First-principles data

## Ta3NbO6 in P-1
SevenNet-l3i5+D3(BJ) (machine-learned potential) results
enthalpy of mixing ΔH$_{mix}$ from the R$\bar{3}$ end members Nb$_{2}$O$_{3}$ and Ta$_{2}$O$_{3}$: -24.60 meV/atom